Formula	System	Method	Remark	Result
amorphous SiO2 surface with 4.1 OH groups per nm²	band of the antisymmetric Si-O stretch of OH bonded to Si (mixed with the Si-O stretch of O bonded to Hf and Si; 2 modes per cell) at the reacting site before the step O-H* + (O)2Hf(NEtMe)2* → (O)3Hf(NEtMe)* + HNEtMe (earlier: Hf(NEtMe)4 binds at O-H and loses NEtMe as HNEtMe, then the grafted group loses NEtMe as HNEtMe to another O-H), slab model with a cell area of 1.5 nm²	rev-vdW-DF2	not checked against measurements; one small patch, and a learned potential made the glass	surface-normal component of the infrared intensity per cell 320 km/mol
β-Si3N4(0001) with 6.0 NH2 and 6.0 NH per nm²	band of the antisymmetric C-H stretch of CH3 bonded to C (2 modes per cell) at the reacting site after the step N-Hf(NH2)(NEtMe)2* + NH3 → N-Hf(NH2)2(NEtMe)* + HNEtMe (earlier: Hf(NEtMe)4 binds at N-H and loses NEtMe as HNEtMe, then NH3 replaces the grafted group's NEtMe with NH2, releasing HNEtMe), 1.5 nm² cell	rev-vdW-DF2	not checked against measurements; the product may have lower forms	surface-normal component of the infrared intensity per cell 8.7 km/mol
amorphous InGaZnO4 surface with 6.9 OH groups per nm²	band of the bend of OH bonded to Ga (the lower in wavenumber of 2 such; one mode per cell) at the reacting site before the step O-ZrCl3* + H2O → O-ZrCl2(OH)* + HCl (earlier: ZrCl4 binds at O-H and loses Cl as HCl), slab model with a cell area of 1.2 nm²	r2SCAN+rVV10	not checked against measurements; one small patch, and a learned potential made the glass; other bonds also changed, which the equation doesn't show	surface-normal component of the infrared intensity per cell 12 km/mol
hydroxylated m-HfO2(-111) with 2.3 terminal and 2.3 bridging OH groups per nm²	band of the umbrella of CH3 bonded to Al and Hf (one mode per cell) at the reacting site after the step O-H* + AlMe3 → O-AlMe2* + CH4, slab model with a cell area of 1.3 nm²	PBEsol	not checked against measurements; the product may have lower forms	surface-normal component of the infrared intensity per cell 2.3 km/mol
otherwise clean Si(001)-2×1	band of the bend of SiH bonded to two Si and Sn (the lower in wavenumber of 2 such; one mode per cell) at the reacting site before the step H* + H* → H2(g) (at the two atoms of one dimer (Si-H and Sn-H)), 2.4 nm² cell	PBEsol	not checked against measurements; rough, from few k-points	integrated IR absorption intensity per cell, summed over both in-plane polarisations 140 km/mol
bare (111)-oriented Ir	band of the umbrella of CH3 bonded to Ir (one mode per cell) at the reacting site after the step SiMe3* → SiMe2* + Me* (earlier: SiMe3(NMe2) dissociates at its bond to NMe2), slab model with a cell area of 1.0 nm²	rev-vdW-DF2	not checked against measurements; the product may have lower forms	surface-normal component of the infrared intensity per cell 0.1 km/mol
hydroxylated m-ZrO2(-111) with 4.5 bridging OH/nm²	band of the bend of OH bonded to two Zr (the lower in wavenumber of 2 such; one mode per cell) at the reacting site before the step O-H* + O-HfCl3* → (O)2HfCl2* + HCl (earlier: HfCl4 binds at O-H and loses Cl as HCl), slab model with a cell area of 1.3 nm²	rev-vdW-DF2	not checked against measurements	surface-normal component of the infrared intensity per cell 45 km/mol
bare (110)-oriented Mo	band of the wag of H bonded to Mo and Si (the higher in wavenumber of 2 such; one mode per cell) at the reacting site before the step SiH2Cl* → SiH2* + Cl* (earlier: SiH2Cl2 dissociates at its bond to Cl), slab model with a cell area of 1.1 nm²	PBEsol	not checked against measurements	surface-normal component of the infrared intensity per cell 0.2 km/mol
hydroxylated α-Al2O3(0001), with 15.3 bridging OH per nm²	band of the O-H stretch of hydrogen-bonded OH bonded to two Al (the 3rd highest in wavenumber of 4 such; one mode per cell) at the reacting site after the step O-H* + (O)2HfCl2* → (O)3HfCl* + HCl (earlier: HfCl4 binds at O-H and loses Cl as HCl, then the grafted group loses Cl as HCl to another O-H), 1.4 nm² cell	rev-vdW-DF2	not checked against measurements; the product may have lower forms	surface-normal component of the infrared intensity per cell 0.7 km/mol
bare (0001)-oriented Ru	band of the symmetric Ru-Si stretch of SiH bonded to three Ru (one mode per cell) at the reacting site before the step SiH3* → SiH2* + H* (earlier: SiH4 dissociates at its bond to H), slab model with a cell area of 1.0 nm²	rev-vdW-DF2	not checked against measurements; other bonds also changed, which the equation doesn't show	surface-normal component of the infrared intensity per cell 3.0 km/mol
H–Ge(100)(2×1) with one Ge–H bond per dimer atom	band of the N-C stretch of CH3 bonded to N (mixed with the N-C stretch of CH2 bonded to C and N; C-C stretch of CH3 bonded to C; the higher in wavenumber of 2 such; 2 modes per cell) at the reacting site after the step Ge-H* + Hf(NEtMe)4 → Ge-Hf(NEtMe)3* + HNEtMe, slab model with a cell area of 1.3 nm²	PBEsol	not checked against measurements; the product may have lower forms	surface-normal component of the infrared intensity per cell 6.5 km/mol